DFT results

At the r2SCAN level, interstitial F at the metastable form of the coincidence interface of Si-terminated NiSi2(111) with N-terminated TiN(111) (one solute atom per 0.88 nm², matched at 7:12 surface cells, rotated by 10.9°, TiN strained by -2.8% and -2.8%) (remark: not checked against measurements; an idealized interface, with no sites tried inside the TiN; the clean interface may be only metastable; the fracture surfaces are metastable; the conductor would break within itself first) shows a free surface segregation energy, bulk NiSi₂ interstitial site → TiN fracture surface (negative when surface-bound) of -3.81 eV.